DFT results

Task: estimate the rVV10 result for crystalline borazine (BNH<sub>2</sub>).
Answer: theoretical smallest direct gap 5.144 eV

Q: What does OFR2 give for Ti<sub>2</sub>CoCuAl<sub>4</sub> (No. 166)?
A: The density of states within about 0.2 eV of the Fermi level is 0.799 states/eV per atom.